Simulation summary

| formula | space group | theory | remark | energy of mixing from Hf2NbSe6 and Ti2NbSe6 in the R-3 structure [meV/atom] |
|---|---|---|---|---|
| HfTiNbSe6 | R3 | HSE12s | doubtful: it includes the strain energy of another functional's geometry | 7.285 |